Computed values

## ZnTiGa2 (space group P4/mmm), on the lattice of MgTiGa2
PET-MAD-S 1.6 (machine-learned potential) results
bulk modulus B: 73 GPa

## Pd2Pt3Ni2 (space group I4mm)
EAM (force field) results
bulk modulus B: 215 GPa

## ordered Cd0.6Zn0.4Se0.8Te0.2 (space group Imm2)
DFT-PBEsol results
bulk modulus B: 53 GPa

## Ni3Tl2SeS (space group R3m)
DFT-PBEsol results
bulk modulus B: 73 GPa

## Mg3SnPb2As3Sb3 (space group Cm)
PET-MAD-S 1.6 (machine-learned potential) results
bulk modulus B: 37 GPa

## TiTa3Nb2Ru6 (space group P4mm)
DFT-PBEsol results
bulk modulus B: 251 GPa

## Ca4SbS2Cl (space group I4/mmm)
DFT-PBEsol results
bulk modulus B: 47 GPa

## rhombohedral Lu6MoO12 (space group R-3)
PET-OMat-S (machine-learned potential) results
bulk modulus B: 153 GPa

## Zn2Al2N2SO (space group Pm)
SevenNet-l3i5 (machine-learned potential) results
bulk modulus B: 113 GPa

## BeZnSi2As4 (space group I-42m)
MACE-MPA-0 (machine-learned potential) results
bulk modulus B: 76 GPa

## Cd3Be2S3Te2 (space group I-4m2)
PET-OMAD-S (machine-learned potential) results
bulk modulus B: 60 GPa

## MnFe3B4 (space group Pmm2)
DFT (LDA) results
bulk modulus B: 322 GPa

## InSbO4 (space group Cmcm)
DFT-r2SCAN results
bulk modulus B: 64 GPa

## Mn14CrCo (space group P4/mmm)
MEAM (force field) results
bulk modulus B: 142 GPa

## HfMn2Zn3 (space group P4/mmm), keeping the HfTi2Zn3 lattice
DFT-r2SCAN results
bulk modulus B: 82 GPa

## RhCo2Ni2Al5 (space group P4/mmm)
DFT-r2SCAN results
bulk modulus B: 192 GPa